{"formula": "Y₅IrZn₄", "sg": "P4/mmm", "xc": "vdW-DF2", "electronic density of states near the Fermi level (within about 0.4 eV) [states/eV per atom]": 0.786}
{"formula": "Mg2PtAl", "sg": "P63/mmc", "case": "(0001) surface, 12.9 Å film", "xc": "PBEsol", "surface energy per unit area [J/m^2]": 0.9}
{"formula": "layered antiperovskite Na₄OI₂", "case": "Se replacing I, 1 in 10", "xc": "r2SCAN", "cell spin magnetic moment [μB]": 1, "largest atomic spin magnetic moment [μB]": 0.215}
{"formula": "Ta₂Ir₅RuSi₄", "sg": "I4/mmm", "xc": "MACE-MPA-0 (machine-learned potential)", "transverse wave speed cT in a polycrystalline solid [km s⁻¹]": 2.622, "elastic-constant Debye temperature TD [K]": 364.8}
{"formula": "Chevrel-phase YMo6S8", "sg": "R-3", "case": "neutral Y-on-Mo antisite, 30-atom cell, from the pure elements", "xc": "r2SCAN+rVV10", "E_form [eV]": -0.4}
{"formula": "selenious anhydride", "sg": "P2₁2₁2₁", "case": "N replacing O (1-fold site), 1 in 16", "xc": "HISS", "calculated largest energy gap near the Fermi level [eV]": 3.187, "calculated energy gap between occupied and unoccupied states [eV]": 3.187, "cell spin magnetic moment [μB]": 1, "largest atomic spin magnetic moment [μB]": 0.704}
{"formula": "V₆Ga₂C", "sg": "I4/mmm", "case": "(101) face, 4.4 Å film", "xc": "SG4", "electronic density of states near the Fermi level (within about 0.2 eV) [states/eV per atom]": 1.319}
{"formula": "Ni3InSnSe2", "sg": "R-3m", "case": "neutral Se interstitial, 28-atom cell", "xc": "HISS", "electronic density of states near the Fermi level (within about 0.4 eV) [states/eV per atom]": 0.264}
{"formula": "L12 TaRh₃", "case": "(111) face, 17.8 Å film", "xc": "N12-SX", "calculated E_gap [eV]": 0.0}
{"formula": "ordered Hg₀.₅Zn₀.₅S", "sg": "R3m", "xc": "SevenNet-0 (machine-learned potential)", "volume [A^3/atom]": 23}
{"formula": "MgGa", "sg": "P-6m2", "case": "(11-20) surface, 4.7 Å film", "xc": "vdW-DF2", "remark": "doubtful", "work function [eV]": 4.1}
{"formula": "LaRh₂O₆", "sg": "P3̄1m", "xc": "PBEsol", "electronic density of states near the Fermi level (within about 0.4 eV) [states/eV per atom]": 0.678, "degree of spin polarisation around EF [%]": -16.14, "largest atomic spin magnetic moment [μB]": 0.713}
{"formula": "Ru₂GaB", "sg": "P2₁/m", "case": "Zn replacing Ga, 1 in 8", "xc": "SevenNet-0 (machine-learned potential)", "substitution energy E_sub [eV]": 0.5}
{"formula": "HfZr₂Se₃Te₃", "case": "Br replacing Te (site 3 of 3) in a sheet, 1 in 9", "xc": "r2SCAN", "remark": "doubtful", "electronic density of states near the Fermi level (within about 0.4 eV) [states/eV per atom]": 0.249}
{"formula": "BaMg₂Ag₂Ga₂", "sg": "R3̄m", "xc": "PET-OMat-S (machine-learned potential)", "E_f [eV atom⁻¹]": -0.3}
{"formula": "La₄YGa₅", "sg": "P4/mmm", "xc": "HSE06", "electronic density of states near the Fermi level (within about 0.2 eV) [states/eV per atom]": 0.354}
{"formula": "NbW₃MoC₅", "sg": "P3m1", "case": "neutral Mo monovacancy, 40-atom cell, from the pure elements", "xc": "SG4", "remark": "doubtful: it includes the strain energy of another functional's geometry", "E_form [eV]": 6.5}
{"formula": "Ti8Co3Ag", "sg": "P4/mmm", "case": "Cd substituting for Ag, 1 in 4", "xc": "PET-OMat-S (machine-learned potential)", "substitution energy E_sub [eV]": 0.0}
{"formula": "FePTe", "sg": "P2₁/c", "case": "neutral Te monovacancy, 36-atom cell", "xc": "LDA", "cell spin magnetic moment [μB]": 2, "largest atomic spin magnetic moment [μB]": 0.935}
{"formula": "CuGa₄Al", "sg": "I4/mcm", "xc": "PET-OMAD-S (machine-learned potential)", "compression modulus [GPa]": 74}
{"formula": "VCr₂Fe₆", "sg": "Immm", "xc": "PBEsol", "remark": "doubtful: the cell and its end members may not have kept one structure", "ΔE_mix vs. I4/mmm VCr₈ and I4/mmm VFe₈ [meV per atom]": 55.18}
{"formula": "CdBiSb", "sg": "P3m1", "xc": "PET-OMat-S (machine-learned potential)", "compression modulus [GPa]": 28}
{"formula": "Ti₂GaC", "sg": "R3m", "case": "(112̄0) face, 4.6 Å film", "xc": "HSE06", "calculated E_gap [eV]": 0.0}
{"formula": "Ca₂ScPd₃", "sg": "P4/mmm", "case": "(101) face, 9.6 Å film", "xc": "optB86b-vdW", "work function [eV]": 3.5}
{"formula": "NaSO₄", "sg": "P1̄", "case": "(001) face, 11.5 Å film", "xc": "PBEsol", "E_vac − E_VBM [eV]": 7.2}
{"formula": "PbSn₅Se₆", "sg": "C2/m", "case": "(010) face, 12.7 Å film", "xc": "HSE06", "electron affinity χ [eV]": 3.8}
{"formula": "BaPbCl₄", "sg": "P4/mmm", "xc": "PET-OMat-S (machine-learned potential)", "E_f [eV atom⁻¹]": -2.0}
{"formula": "CuMn₂Se₄", "sg": "Fd3̄m", "case": "neutral Mn antisite on the Cu site, 28-atom cell, from the pure elements", "xc": "r2SCAN+rVV10", "remark": "doubtful: it includes the strain energy of another functional's geometry", "E_form [eV]": -1.0}
{"formula": "Co7Ag5Cu2", "sg": "P3m1", "case": "Cd substituting for Cu (site 2 of 2), 25% Cd", "xc": "PBEsol", "electronic density of states near the Fermi level (within about 0.4 eV) [states/eV per atom]": 0.772, "degree of spin polarisation around EF [%]": -57.00, "cell spin magnetic moment [μB]": 23.34, "largest atomic spin magnetic moment [μB]": 1.750}
{"formula": "Sc2MoMn", "sg": "P4mm", "case": "(110) surface, 8.5 Å film", "xc": "r2SCAN", "electronic density of states near the Fermi level (within about 0.2 eV) [states/eV per atom]": 0.850}
{"formula": "La₄GeBiTe₂", "sg": "P2/m", "case": "Gd replacing La (next to 1 Bi, 2 Ge and 3 Te), 1 in 16", "xc": "HSEsol", "cell spin magnetic moment [μB]": 7.069, "largest atomic spin magnetic moment [μB]": 7.120}
{"formula": "Sc₆PtSe₂", "sg": "P6̄2m", "case": "(101̄0) face, 12.9 Å film", "xc": "HSE12s", "work function [eV]": 3.3}